Computed values

According to r2SCAN meta-GGA, Na2Mg2SbAs (space group P4mm) (1 + 1 superlattice) has a theoretical density of 3.212 g/cm^3, an average nearest-neighbor distance of 2.858 Å, an a-axis lattice constant of 4.519 Å, a unit-cell parameter c of 7.373 Å, an average distance from Sb to its 9 nearest neighbors of 3.110 Å and an average distance from As to its 9 nearest neighbors of 3.038 Å.
According to r2SCAN meta-GGA, Pd5Mn (space group Cmmm) has a theoretical density of 10.92 g/cm^3, an average nearest-neighbor distance of 2.744 Å, an a-axis lattice constant of 3.892 Å, a lattice parameter b of 11.76 Å, a unit-cell parameter c of 3.904 Å and an average of the 12 shortest interatomic distances from the Mn site of 2.751 Å.
At the r2SCAN meta-GGA level, FrScTe2 (space group P6_3/mmc) shows a theoretical density of 5.861 g/cm^3, an average nearest-neighbor distance of 3.196 Å, an a-axis lattice constant of 4.364 Å, a unit-cell parameter c of 17.98 Å and an average of the 3 shortest interatomic distances from the Te site of 2.979 Å.
At the r2SCAN meta-GGA level, TaMo2SiC4 (space group P3m1) shows a theoretical density of 7.445 g/cm^3, an average nearest-neighbor distance of 1.989 Å, an a-axis lattice constant of 3.375 Å and an average of the 4 shortest interatomic distances from the Ta site of 2.061 Å.
At the r2SCAN meta-GGA level, Mg2Cd2Zn2Te5S (space group C2) shows a theoretical density of 4.874 g/cm^3, an average nearest-neighbor distance of 2.621 Å, an a-axis lattice constant of 6.243 Å, a lattice parameter b of 18.80 Å, a unit-cell parameter c of 6.238 Å and a β (conventional cell) of 90.36 °.
At the r2SCAN meta-GGA level, HfZrWC2 (space group R3m) shows a theoretical density of 11.57 g/cm^3, an average nearest-neighbor distance of 2.220 Å, an a-axis lattice constant of 3.213 Å, a unit-cell parameter c of 23.00 Å and an average of the 6 shortest interatomic distances from the Zr site of 2.344 Å.
At the r2SCAN meta-GGA level, Al2Ga2Sb3As (space group P3m1) shows a theoretical density of 4.794 g/cm^3, an average nearest-neighbor distance of 2.582 Å, an a-axis lattice constant of 4.253 Å, a unit-cell parameter c of 14.01 Å and an average of the 4 shortest interatomic distances from the Sb site of 2.637 Å.
According to r2SCAN meta-GGA, VNi6Sn (space group P4/mmm) has a theoretical density of 9.252 g/cm^3, an average nearest-neighbor distance of 2.479 Å, an a-axis lattice constant of 3.614 Å, a unit-cell parameter c of 7.172 Å and an average of the 12 shortest interatomic distances from the V site of 2.488 Å.